Simulation summary

| Formula | Space group | Functional | Result |
|---|---|---|---|
| ordered CuTe0.5Se0.5 | No. 99 | DFT-r2SCAN | mean atomic volume 21 Å3/atom |
| K2Mg3SiAs4 | No. 21 | r²SCAN+rVV10 | magnetization M 0.0 Bohr magnetons per atom |
| K3NbSe4 | No. 217 | DFT-r2SCAN | calculated minimum direct band gap 2.00 eV |
| NiPtAl2 | No. 225 | phonons alone in PBEsol, at 300 K | electron mean free path at 300 K 12.8 nm |
| Li2Si4O9 | No. 146 | r²SCAN+rVV10 | mean atomic volume 14 Å3/atom |
| Cs2Ge2Br3Cl3 | P1 | r²SCAN+rVV10 | heat of formation -1.4 eV/atom |
| BaIr2Si2 | No. 139 | DFT-r2SCAN | calculated E_gap 0.0 eV |
| Pb2SnF6 | No. 26 | r²SCAN+rVV10 | lowest optical phonon frequency at Γ -61 cm⁻¹; max. Gamma-point phonon frequency (incl. LO/TO splitting) 458 cm⁻¹ |
| AuScS2 | No. 166 | DFT-r2SCAN | high-frequency dielectric constant 7.28 |
| LiZn2 | No. 141 | DFT-r2SCAN | solar absorptance α_s (flat surface) 26 %; Q_LSP (−ε′/ε″) at 300 nm 1.98; reflectivity at 300 nm 76 %; daylight transmittance at a film thickness of 10 nm 15 % |
| PaN2 | Fm-3m | DFT-r2SCAN | crystal density 10.77 g/cm³; E_compound − E_competing phases 296 meV/atom; cohesive energy per atom 6.74 eV/atom; DOS(E_F) 0.63 per eV per atom |
| Nb2B2C | No. 194 | r²SCAN+rVV10 | mean atomic volume 10 Å3/atom |